r²SCAN run on amorphous In-Ga-Zn oxide (In:Ga:Zn = 1:1:4), O atom (neighbours Zn at 1.99 Å (which has 4 O), In at 2.14 Å (6 O), In at 2.21 Å (5 O), In at 2.44 Å (6 O); 2.55 Å from the defect) at an O vacancy holding one H (charge -1; as H on metal; the missing O was bonded to 1 In and 2 Zn; nearest metals Zn at 1.6 Å, Zn at 1.8 Å, In at 1.8 Å, In at 2.8 Å and Zn at 2.8 Å) (remark: such values missed their lab check; a learned potential made the glass; metals trap two of the electrons, and in HSE06 such forms are almost never as stable as charge +1) finished: oxygen-17 quadrupolar coupling C_Q = 1.43 MHz, EFG tensor asymmetry = 0.42
HSE06 on r2SCAN geometries run on amorphous In-Ga mixed oxide with a molar In-to-Ga ratio of 1:2, O atom (bonded to 3 In and 1 Ga; 2.95 Å from the defect) at an O vacancy holding one H (charge +1; as H on metal; the missing O was bonded to 1 In and 2 Ga; nearest metals Ga at 1.9 Å, In at 2.3 Å, Ga at 2.5 Å, Ga at 2.8 Å and Ga at 3.5 Å) (remark: such values missed their lab check; a learned potential made the glass) finished: oxygen-17 quadrupolar coupling C_Q = 1.62 MHz
HSE06 on r2SCAN geometries run on amorphous phase of In-Ga-Zn-O with 1:4:1 cation stoichiometry, O atom (bonded to 2 In and 1 Ga; to 2 In and 2 Ga without the defect; 2.84 Å from the defect) at interstitial H (charge -1; as H on metal; nearest metals Ga at 1.8 Å, In at 1.9 Å, Ga at 2.2 Å, Ga at 3.2 Å and Ga at 3.3 Å) (remark: such values missed their lab check; a learned potential made the glass; usually not the lowest form at this charge; includes a lasting rearrangement of the glass) finished: oxygen-17 quadrupolar coupling C_Q = 4.86 MHz
HSE06 on r2SCAN geometries run on amorphous phase of In-Ga-Zn-O with 5:1:6 cation stoichiometry, O atom (bonded to 3 In and 1 Zn at 2.01 to 2.23 Å), defect-free quenched configuration #7 (remark: such values missed their lab check; a learned potential made the glass) finished: oxygen-17 quadrupolar coupling C_Q = -2.35 MHz
r²SCAN run on amorphous In-Zn oxide (In:Zn = 1:2), O atom (bonded to 4 Zn at 1.93 to 2.03 Å), defect-free, quenched sample 3 (remark: such values missed their lab check; a learned potential made the glass) finished: oxygen-17 quadrupolar coupling C_Q = 1.22 MHz, EFG tensor asymmetry = 0.27
r²SCAN run on amorphous phase of In-Ga-Zn-O with 1:3:2 cation stoichiometry, O atom (bonded to 1 Ga and 3 Zn; 3.48 Å from the defect) at an O vacancy holding one H (charge +1; as H on metal; the missing O was bonded to 2 Ga and 1 Zn; nearest metals Ga at 1.8 Å, Zn at 2.0 Å, Ga at 2.8 Å, Zn at 3.3 Å and Ga at 3.5 Å) (remark: such values missed their lab check; a learned potential made the glass; includes a lasting rearrangement of the glass) finished: oxygen-17 quadrupolar coupling C_Q = 4.34 MHz, EFG tensor asymmetry = 0.41
HSE06 on r2SCAN geometries run on amorphous phase of In-Ga-Zn-O with 2:3:1 cation stoichiometry, O atom (bonded to 1 Ga and 2 Zn; 1.84 Å from the defect) at interstitial H (charge -1; as a hydroxyl; nearest metals Ga at 2.3 Å, In at 2.8 Å, In at 2.8 Å, In at 2.9 Å and Ga at 2.9 Å) (remark: such values missed their lab check; a learned potential made the glass; metals trap two of the electrons, and in HSE06 such forms are almost never as stable as charge +1; includes a lasting rearrangement of the glass) finished: oxygen-17 quadrupolar coupling C_Q = 5.07 MHz
HSE06 on r2SCAN geometries run on amorphous In2O3, O atom (bonded to 4 In; 3.44 Å from the defect) at interstitial H (charge -1; as a hydroxyl; nearest metals In at 2.5 Å, In at 2.6 Å, In at 2.8 Å, In at 2.9 Å and In at 3.3 Å) (remark: such values missed their lab check; a learned potential made the glass; it may ionize in a larger cell; metals trap two of the electrons, and in HSE06 such forms are almost never as stable as charge +1) finished: oxygen-17 quadrupolar coupling C_Q = 1.41 MHz
r²SCAN run on amorphous phase of In-Ga-Zn-O with 10:1:1 cation stoichiometry, O atom (neighbours In at 2.04 Å (which has 5 O), In at 2.11 Å (5 O), In at 2.14 Å (5 O); 2.62 Å from the defect) at an O vacancy (charge +2; the missing O was bonded to 4 In; nearest metals In at 2.1 Å, In at 2.4 Å, In at 2.4 Å, In at 2.7 Å and In at 3.6 Å) (remark: such values missed their lab check; a learned potential made the glass) finished: oxygen-17 quadrupolar coupling C_Q = 4.22 MHz, EFG tensor asymmetry = 0.85
HSE06 on r2SCAN geometries run on amorphous In-Zn oxide (In:Zn = 1:3), O atom (bonded to 1 In and 3 Zn; 3.03 Å from the defect) at an O vacancy with one H 3.2 Å away (charge -1; as H on metal; the missing O was bonded to 4 Zn; the metals nearest to the vacant site are Zn at 1.5 Å, Zn at 1.6 Å, Zn at 2.0 Å, Zn at 2.7 Å and Zn at 3.2 Å) (remark: such values missed their lab check; a learned potential made the glass; it may ionize in a larger cell; metals trap two of the electrons, and in HSE06 such forms are almost never as stable as charge +1) finished: oxygen-17 quadrupolar coupling C_Q = -2.55 MHz
HSE06 on r2SCAN geometries run on amorphous In-Ga-Zn oxide (In:Ga:Zn = 1:3:6), O atom (bonded to 2 In and 2 Zn at 2.03 to 2.16 Å), defect-free, quenched sample 6 (remark: such values missed their lab check; a learned potential made the glass; the sign means little, as η is near 1) finished: oxygen-17 quadrupolar coupling C_Q = 3.38 MHz
r²SCAN run on amorphous phase of In-Ga-Zn-O with 3:1:1 cation stoichiometry, O atom (bonded to 2 In, 1 Ga and 2 Zn; 3.61 Å from the defect) at interstitial H (charge +1; as a hydroxyl; nearest metals In at 2.4 Å, Zn at 2.5 Å, Zn at 2.6 Å, In at 2.6 Å and In at 2.6 Å) (remark: such values missed their lab check; a learned potential made the glass) finished: oxygen-17 quadrupolar coupling C_Q = -1.69 MHz, EFG tensor asymmetry = 0.79
HSE06 on r2SCAN geometries run on amorphous Ga-Zn mixed oxide with a molar Ga-to-Zn ratio of 2:1, O atom (bonded to 3 Ga; 3.09 Å from the defect) at interstitial H (charge +1; as a hydroxyl; nearest metals Ga at 2.4 Å, Zn at 2.5 Å, Ga at 2.6 Å, Ga at 3.0 Å and Ga at 3.1 Å) (remark: such values missed their lab check; a learned potential made the glass) finished: oxygen-17 quadrupolar coupling C_Q = 4.24 MHz
r²SCAN run on amorphous In-Ga-Zn oxide (In:Ga:Zn = 2:1:3), O atom (bonded to 3 In and 1 Zn at 2.12 to 2.25 Å), defect-free, quenched sample 6 (remark: such values missed their lab check; a learned potential made the glass) finished: oxygen-17 quadrupolar coupling C_Q = -2.33 MHz, EFG tensor asymmetry = 0.48
LAK on r2SCAN geometries run on amorphous phase of In-Ga-Zn-O with 1:1:2 cation stoichiometry, O atom (bonded to 2 Ga and 1 Zn; 3.04 Å from the defect) at an O vacancy holding one H (charge -1; as H on metal; the missing O was bonded to 1 In, 1 Ga and 2 Zn; nearest metals In at 1.6 Å, Ga at 1.6 Å, Zn at 2.5 Å, Ga at 2.9 Å and Zn at 2.9 Å) (remark: such values missed their lab check; a learned potential made the glass; metals trap two of the electrons, and in HSE06 such forms are almost never as stable as charge +1) finished: oxygen-17 quadrupolar coupling C_Q = 4.65 MHz
r²SCAN run on amorphous Ga-Zn mixed oxide with a molar Ga-to-Zn ratio of 5:1, O atom (bonded to 3 Ga; 3.54 Å from the defect) at an O vacancy with one H 2.1 Å away (charge -1; as H on metal; the missing O was bonded to 3 Ga; the metals nearest to the vacant site are Ga at 1.5 Å, Ga at 1.6 Å, Ga at 2.1 Å, Ga at 3.2 Å and Zn at 3.3 Å) (remark: such values missed their lab check; a learned potential made the glass; metals trap two of the electrons) finished: oxygen-17 quadrupolar coupling C_Q = 5.56 MHz, EFG tensor asymmetry = 0.45
LAK on r2SCAN geometries run on amorphous Ga-Zn mixed oxide with a molar Ga-to-Zn ratio of 1:2, O atom (bonded to 1 Ga and 3 Zn; 3.44 Å from the defect) at an O vacancy holding one H (charge +1; as H on metal; the missing O was bonded to 4 Zn; nearest metals Zn at 1.7 Å, Zn at 2.0 Å, Zn at 2.2 Å, Zn at 2.7 Å and Zn at 3.2 Å) (remark: such values missed their lab check; a learned potential made the glass) finished: oxygen-17 quadrupolar coupling C_Q = 2.25 MHz
HSE06 on r2SCAN geometries run on amorphous Ga2O3, O atom (bonded to 4 Ga at 1.93 to 2.10 Å), defect-free, quenched sample 7 (remark: such values missed their lab check; a learned potential made the glass) finished: oxygen-17 quadrupolar coupling C_Q = -1.87 MHz
HSE06 on r2SCAN geometries run on amorphous In-Zn mixed oxide with a molar In-to-Zn ratio of 2:1, O atom (bonded to 1 In and 3 Zn at 1.99 to 2.15 Å), defect-free quenched configuration #5 (remark: such values missed their lab check; a learned potential made the glass) finished: oxygen-17 quadrupolar coupling C_Q = -3.39 MHz
HSE06 on r2SCAN geometries run on amorphous In-Ga mixed oxide with a molar In-to-Ga ratio of 1:5, O atom (bonded to 3 Ga at 1.86 to 1.95 Å) (the lower in coupling of 2 such), defect-free quenched configuration #7 (remark: such values missed their lab check; a learned potential made the glass) finished: oxygen-17 quadrupolar coupling C_Q = 5.03 MHz
r²SCAN run on amorphous In-Ga mixed oxide with a molar In-to-Ga ratio of 2:1, O atom (bonded to 4 In; 3.70 Å from the defect) at interstitial H (charge +1; as a hydroxyl; nearest metals Ga at 2.2 Å, Ga at 2.5 Å, In at 2.7 Å, In at 2.8 Å and Ga at 2.8 Å) (remark: such values missed their lab check; a learned potential made the glass) finished: oxygen-17 quadrupolar coupling C_Q = 2.09 MHz, EFG tensor asymmetry = 0.81
r²SCAN run on amorphous phase of In-Ga-Zn-O with 3:2:1 cation stoichiometry, O atom (neighbours Zn at 1.94 Å (which has 4 O), Zn at 1.95 Å (4 O), In at 2.15 Å (4 O), In at 2.46 Å (6 O); 2.62 Å from the defect) at an O vacancy holding one H (charge -1; as H on metal; the missing O was bonded to 1 In, 1 Ga and 1 Zn; nearest metals Zn at 1.9 Å, Ga at 1.9 Å, In at 2.2 Å, Ga at 3.2 Å and In at 3.7 Å) (remark: such values missed their lab check; a learned potential made the glass; metals trap two of the electrons, and in HSE06 such forms are almost never as stable as charge +1) finished: oxygen-17 quadrupolar coupling C_Q = 3.12 MHz, EFG tensor asymmetry = 0.22
HSE06 on r2SCAN geometries run on non-crystalline InGaZnO₄ formed by cooling at 270 kelvin per picosecond, O atom (bonded to 1 In, 2 Ga and 1 Zn; to 1 In and 2 Ga without the defect; 3.91 Å from the defect) at an O vacancy with one H 3.5 Å away (charge -1; as H on metal; the missing O was bonded to 1 In and 3 Zn; the metals nearest to the vacant site are In at 1.6 Å, In at 1.8 Å, Zn at 2.0 Å, Zn at 3.6 Å and In at 3.9 Å) (remark: such values missed their lab check; a learned potential made the glass; metals trap two of the electrons, and in HSE06 such forms are almost never as stable as charge +1; includes a lasting rearrangement of the glass) finished: oxygen-17 quadrupolar coupling C_Q = 3.46 MHz
HSE06 on r2SCAN geometries run on amorphous phase of In-Ga-Zn-O with 2:1:2 cation stoichiometry, O atom (bonded to 1 In, 1 Ga and 2 Zn at 1.85 to 2.23 Å), defect-free quenched configuration #6 (remark: such values missed their lab check; a learned potential made the glass) finished: oxygen-17 quadrupolar coupling C_Q = -2.89 MHz